Simulation summary

| formula | space group | system | functional | result |
|---|---|---|---|---|
| LiSmPd$_2$P$_2$ | P$\bar{3}$m1 | +1.2% [1$\bar{1}$00] uniaxial strain | DFT-PBEsol | a 4.130 Å; c-axis lattice parameter 6.578 Å; ρ$_{calc}$ 7.453 g cm⁻³; ⟨d$_{NN}$⟩ 2.533 Å; shortest Pd–neighbor distance in the first coordination shell 2.410 Å; longest Pd bond length in the first coordination shell 2.597 Å |
| SrGdF$_5$ | P4/mmm | - | PBEsol+SOC | total magnetic moment per atom 1.0 μB/atom |
| Ta7Co | I4/mmm | - | PET-OMat-S (machine-learned potential) | C$_{44}$ 50.01 GPa; Poisson's ratio ν$_H$ in the Hill approximation 0.375; longitudinal sound velocity v$_l$ (polycrystalline) 4.027 km s⁻¹; transverse sound velocity v$_t$ of the polycrystalline aggregate 1.803 km s⁻¹; Θ$_D$ (elastic) 234.1 K |
| BaPd$_2$In$_5$ | Immm | - | DFT-PBEsol | formation energy -0.5 eV/atom |
| WMoSSe2Te | P3m1 | +2% biaxial strain in the (0001) plane | PET-MAD-S 1.6+D3(BJ) (machine-learned potential) | strain energy E$_s$ 10.27 meV atom⁻¹; direction-averaged in-plane stress σ$_{ip}$ (positive for tension) 3.817 GPa |
| NaLi$_2$Rh$_3$Se$_6$ | R$\bar{3}$ | - | MACE-MPA-0+D3(BJ) (machine-learned potential) | Voigt–Reuss–Hill shear modulus 25.32 GPa; isotropic Young's modulus in the Voigt–Reuss–Hill (VRH) scheme 66.12 GPa; C$_{11}$ 114.9 GPa; C$_{12}$ 55.59 GPa; C$_{13}$ 39.51 GPa; C$_{33}$ 56.06 GPa |
| MoSn2S2Se4 | C2/m | - | rev-vdW-DF2 | total magnetic moment per atom 0.1 μB/atom |
| Tl$_5$HF$_4$ | C2/m | in the Cs$_5$HF$_4$ lattice | DFT-r2SCAN | CBM effective mass 0.77 m₀ |